Computed values

Sc2Pd2Ga3Ge in Cm by DFT (r2SCAN) => formation enthalpy -0.77 eV atom⁻¹
orthorhombic Hf$_4$Fe$_3$Ir in Pmmm by DFT (r2SCAN) => formation enthalpy -0.38 eV atom⁻¹
monoclinic LiSrBr$_3$ in C2/c by r2SCAN+rVV10 => formation enthalpy -2.11 eV atom⁻¹
Cu5ZnAl in Cmcm by DFT (r2SCAN) => formation enthalpy -0.06 eV atom⁻¹
orthorhombic La$_2$Fe$_3$Si$_5$ in Ibam by DFT (r2SCAN) => formation enthalpy -0.47 eV atom⁻¹
rocksalt gadolinium monobismuthide by r2SCAN+rVV10 => formation enthalpy -1.10 eV atom⁻¹
orthorhombic BaCuMnS$_3$ in Cmcm by DFT (r2SCAN) => formation enthalpy -1.26 eV atom⁻¹
trigonal LaSiBr in P$\bar{3}$m1 by r2SCAN+rVV10 => formation enthalpy -1.49 eV atom⁻¹
monoclinic NaLaTe$_2$O$_6$ in C2/c by DFT (r2SCAN) => formation enthalpy -1.96 eV atom⁻¹
cubic Rb$_2$KIrO$_6$ in Fm$\bar{3}$m by DFT (r2SCAN) => formation enthalpy -1.11 eV atom⁻¹
orthorhombic La$_3$Mg$_2$Ga in Cmmm by DFT (r2SCAN) => formation enthalpy -0.29 eV atom⁻¹
monoclinic C$_{14}$H$_8$N$_2$O$_4$ in Pc by r2SCAN+rVV10 => formation enthalpy -0.14 eV atom⁻¹
monoclinic CuAs$_2$ in P2$_1$/c by DFT (r2SCAN) => formation enthalpy -0.01 eV atom⁻¹
orthorhombic Na$_4$Ba$_3$As$_4$ in Immm by r2SCAN+rVV10 => formation enthalpy -0.98 eV atom⁻¹
monoclinic Ba$_3$Mg$_7$Sn$_4$ in C2/m by DFT (r2SCAN) => formation enthalpy -0.46 eV atom⁻¹
tetragonal Rh$_6$In$_2$C in P4/mmm by DFT (r2SCAN) => formation enthalpy -0.20 eV atom⁻¹
monoclinic NaTl(SO$_4$)$_2$ in C2/m by DFT (r2SCAN) => formation enthalpy -1.47 eV atom⁻¹
monoclinic Ba$_2$Zn$_3$Si$_4$ in C2/m by DFT (r2SCAN) => formation enthalpy -0.34 eV atom⁻¹
hexagonal YFe$_6$Sn$_6$ in P6/mmm by DFT (r2SCAN) => formation enthalpy -0.08 eV atom⁻¹
tetragonal LaHfSn in P4/nmm by DFT (r2SCAN) => formation enthalpy -0.58 eV atom⁻¹
tetragonal Th$_4$NpS$_{10}$ in I4/m by DFT (r2SCAN) => formation enthalpy -2.22 eV atom⁻¹
LaCeSe2S in Cmcm by r2SCAN+rVV10 => formation enthalpy -2.34 eV atom⁻¹
monoclinic Pu$_2$Cl$_3$F in C2/m by r2SCAN+U => formation enthalpy -2.62 eV atom⁻¹
cubic MgTiZn$_2$ in Fm$\bar{3}$m by DFT (r2SCAN) => formation enthalpy -0.12 eV atom⁻¹